Relaxed structures from a DFT study of the aqueous cleavage of the Si-O bond of SiF3-OSiH3 (a cluster model of SiO2) by acetic acid; 3 further explicit waters

They can include metastable forms and fragments. Learned potentials proposed many of the starting structures.

The reactants' complex (2 C, 3 F, 13 H, 6 O and 2 Si atoms, singlet), relaxed in B3LYP-D4 in a continuum of water:
26
pbc="F F F"
F 2.642 -0.534 -0.29
Si 1.645 -1.593 -0.912
F 1.8 -2.895 -0.016
F 2.222 -1.969 -2.343
O 0.129 -1.161 -0.971
Si -1.194 -0.549 -1.776
O -1.615 0.083 1.55
C -0.633 -0.529 1.972
C -0.73 -1.869 2.639
O 0.6 -0.082 1.85
O -1.715 2.741 0.797
O 1.514 1.267 -2.217
O 0.925 2.056 0.416
H -2.37 -1.298 -1.291
H -0.998 -0.776 -3.225
H -1.329 0.89 -1.489
H 0.029 2.465 0.412
H -1.755 -2.056 2.982
H -0.456 -2.638 1.896
H -0.019 -1.943 3.473
H 0.671 0.774 1.292
H -2.251 2.806 -0.008
H 1.069 1.806 -2.889
H 2.46 1.409 -2.383
H 1.109 1.806 -0.519
H -1.751 1.789 1.051

The products' complex (2 C, 3 F, 13 H, 6 O and 2 Si atoms, singlet), relaxed in B3LYP-D4 in a continuum of water:
26
pbc="F F F"
F -3.002 -0.474 1.193
Si -1.463 -0.988 1.339
F -0.554 -0.247 2.472
F -1.931 -2.155 2.46
O 2.939 0.039 -0.812
Si 2.736 -0.008 0.853
O -0.927 0.222 0.125
C -1.013 1.509 0
C -1.752 2.322 1.023
O -0.485 2.058 -0.987
O -0.257 -1.801 -2.338
O -0.85 -2.127 0.297
O 0.893 0.469 -2.409
H 1.877 1.15 1.163
H 2.094 -1.277 1.262
H 4.058 0.117 1.512
H 3.604 -0.539 -1.221
H -2.823 2.075 0.967
H -1.407 2.066 2.035
H -1.612 3.392 0.834
H -1.087 -1.829 -2.839
H 0.399 -0.442 -2.422
H -0.947 -3.044 0.596
H -0.514 -1.933 -1.39
H 1.719 0.32 -1.853
H 0.303 1.127 -1.858

An intermediate (2 C, 3 F, 13 H, 6 O and 2 Si atoms, singlet), relaxed in B3LYP-D4 in a continuum of water:
26
pbc="F F F"
F 2.36 0.327 1.999
Si 1.221 -0.699 1.435
F 0.989 0.353 0.097
F 1.438 -1.679 2.805
O 1.674 -1.913 0.392
Si 2.349 -3.412 0.627
O -2.063 1.981 -1.092
C -1.27 2.902 -0.882
C -1.576 4.331 -1.2
O -0.071 2.716 -0.365
O -1.921 -0.465 -0.312
O -0.24 -1.77 -1.747
O -0.407 -0.482 1.793
H 1.413 -4.312 1.34
H 2.621 -3.955 -0.723
H 3.617 -3.298 1.384
H -1.322 -1.006 -0.952
H -2.618 4.439 -1.522
H -0.9 4.669 -2.002
H -1.378 4.958 -0.317
H -1.936 0.503 -0.64
H -1.421 -0.458 0.573
H -0.503 -2.683 -1.944
H 0.516 -1.845 -1.125
H 0.152 1.764 -0.194
H -0.726 -0.967 2.569

An intermediate (2 C, 3 F, 13 H, 6 O and 2 Si atoms, singlet), relaxed in B3LYP-D4 in a continuum of water:
26
pbc="F F F"
F 1.199 -1.441 0.975
Si 2.377 -0.483 0.14
F 3.436 0.593 -0.574
F 3.336 -0.606 1.45
O 2.53 -1.595 -1.054
Si 1.876 -3.069 -1.423
O -1.441 -1.549 1.289
C -1.988 -0.374 1.053
C -3.463 -0.316 1.277
O -1.317 0.597 0.688
O 1.178 0.735 0.059
O 1.12 2.929 -1.037
O -1.505 3.137 -0.506
H 0.405 -2.966 -1.571
H 2.475 -3.492 -2.709
H 2.202 -4.064 -0.374
H 0.15 3.125 -0.896
H -3.952 -1.165 0.776
H -3.869 0.635 0.915
H -3.655 -0.415 2.358
H 1.259 1.7 -0.427
H 0.221 0.598 0.361
H -0.458 -1.524 1.15
H 1.608 3.617 -0.557
H -2.09 3.132 -1.28
H -1.631 2.261 -0.084

An intermediate (2 C, 3 F, 13 H, 6 O and 2 Si atoms, singlet), relaxed in B3LYP-D4 in a continuum of water:
26
pbc="F F F"
F 1.656 0.084 -2.599
Si 1.12 -0.385 -1.092
F 2.68 -0.352 -0.465
F 1.192 -2.022 -1.407
O 0.619 -0.733 0.702
Si 1.659 -0.744 2.042
O -1.139 1.826 -0.47
C 0.08 2.197 -0.308
C 0.346 3.542 0.272
O 1.056 1.447 -0.598
O -2.181 -2.496 -1.317
O -1.721 -1.542 1.209
O -0.557 -0.273 -1.511
H 2.644 -1.837 1.924
H 2.31 0.572 2.173
H 0.759 -0.991 3.191
H -1.098 0.847 -0.93
H 0.535 3.405 1.351
H 1.25 3.973 -0.177
H -0.518 4.205 0.145
H -1.824 -3.377 -1.515
H -2.035 -1.942 0.363
H -2.329 -0.807 1.39
H -0.363 -1.032 0.883
H -3.05 -2.466 -1.747
H -1.091 -1.099 -1.508

An intermediate (2 C, 3 F, 13 H, 6 O and 2 Si atoms, singlet), relaxed in B3LYP-D4 in a continuum of water:
26
pbc="F F F"
F 0.62 -1.712 -2.022
Si 0.613 -1.447 -0.374
F -0.199 -2.879 -0.084
F 2.136 -2.113 -0.172
O 0.524 -0.956 1.296
Si 1.595 -1.191 2.536
O -1.734 0.099 1.333
C -1.939 -0.058 0.064
C -3.198 0.505 -0.496
O -1.109 -0.63 -0.683
O 0.936 2.126 0.999
O 0.978 1.335 -3.089
O 1.323 0.209 -0.745
H 1.814 -2.634 2.791
H 2.894 -0.535 2.258
H 0.981 -0.571 3.734
H 1.177 0.948 -0.074
H -3.029 1.58 -0.676
H -4.017 0.408 0.229
H -3.446 0.02 -1.447
H 0.959 3.011 0.601
H 1.603 1.014 -3.759
H 0.101 1.139 -3.457
H -0.807 -0.299 1.541
H 0.04 2.039 1.364
H 1.186 0.591 -1.667

An intermediate (2 C, 3 F, 13 H, 6 O and 2 Si atoms, singlet), relaxed in B3LYP-D4 in a continuum of water:
26
pbc="F F F"
F 1.592 0.061 -2.584
Si 1.116 -0.333 -1.039
F 2.68 -0.364 -0.449
F 1.087 -1.97 -1.355
O 0.576 -0.697 0.73
Si 1.555 -0.565 2.111
O -1.136 1.861 -0.27
C 0.062 2.198 -0.235
C 0.494 3.55 0.251
O 1.031 1.417 -0.612
O -2.199 -2.397 -1.438
O -1.599 -1.873 1.191
O -0.642 -0.263 -1.5
H 2.589 -1.619 2.115
H 2.148 0.784 2.148
H 0.618 -0.761 3.238
H -1.115 0.509 -1.034
H 1.116 3.42 1.151
H 1.122 4.03 -0.514
H -0.373 4.18 0.483
H -1.857 -3.218 -1.829
H -1.962 -2.15 0.318
H -2.256 -1.267 1.569
H -0.349 -1.165 0.887
H -3.088 -2.277 -1.811
H -1.209 -1.09 -1.52

The products' complex (2 C, 3 F, 13 H, 6 O and 2 Si atoms, singlet), relaxed in B3LYP-D4 in a continuum of water:
26
pbc="F F F"
F -2.161 3.214 -0.336
Si -1.101 1.946 -0.549
F -0.08 2.529 0.565
F -0.807 2.368 -2.088
O -0.073 -1.968 2.287
Si 0.643 -0.548 2.732
O 0.062 0.513 -0.807
C 1.294 0.436 -1.082
C 2.209 1.612 -1.107
O 1.81 -0.711 -1.325
O -1.805 -1.881 0.205
O -2.208 0.783 -0.172
O 0.262 -2.676 -1.311
H 1.686 -0.126 1.763
H 1.282 -0.795 4.046
H -0.357 0.542 2.856
H -0.726 -1.956 1.541
H 1.728 2.469 -1.597
H 2.417 1.896 -0.063
H 3.149 1.355 -1.607
H -2.652 -2.344 0.282
H -0.568 -2.442 -0.816
H -2.015 -0.929 0.04
H -3.09 1.112 0.064
H -0.016 -2.885 -2.216
H 1.118 -1.515 -1.307
